{"compound": "V4Pd4AgAu3", "space_group": "C2", "system": "+1% biaxial strain in the (001) plane", "method": "PBEsol", "remark": "doubtful", "d_max from V to its first coordination shell [Å]": 2.837, "perpendicular strain ε_⊥ along the (001) normal [%]": -0.969}
{"compound": "V5Ge", "space_group": "Cmmm", "system": "under biaxial strain of -0.75% in the (100) plane", "method": "r²SCAN", "d_max from V to its first coordination shell [Å]": 3.123, "perpendicular strain ε_⊥ along the (100) normal [%]": 0.716}